Simulation summary

## HgZnSeTe (space group No. 156)
PET-MAD-S 1.6 (machine-learned potential) results
shear modulus (Hill average): 19.22 GPa
Young's modulus (Hill average): 50.75 GPa
elastic constant C11: 72.12 GPa
elastic constant C12: 35.89 GPa
elastic constant C13: 28.44 GPa
elastic constant C33: 95.47 GPa

## AgI (space group Fm-3m)
PET-OMat-S (machine-learned potential) results
shear modulus (Hill average): 11.19 GPa
Young's modulus (Hill average): 30.33 GPa
elastic constant C11: 50.35 GPa
elastic constant C12: 27.23 GPa
elastic constant C44: 10.95 GPa
Poisson's ratio (Hill average): 0.355
expt.: AgI (β, P63mc): shear modulus = 4.4 GPa, Young's modulus = 12 GPa, Poisson's ratio = 0.4

## Cd<sub>2</sub>SeTe (space group No. 115)
bond-order (force field) results
shear modulus (Hill average): 18.79 GPa
Young's modulus (Hill average): 49.28 GPa
energy relative to the P3m1 structure: -9.21 meV/atom
Poisson's ratio (Hill average): 0.312
longitudinal speed of sound in a polycrystal: 3.426 km/s
transverse speed of sound in a polycrystal: 1.792 km/s

## NaAuO (space group No. 67)
r²SCAN results
shear modulus (Hill average): 6.50 GPa
Young's modulus (Hill average): 18.66 GPa
Poisson's ratio (Hill average): 0.436
longitudinal speed of sound in a polycrystal: 2.841 km/s
transverse speed of sound in a polycrystal: 0.959 km/s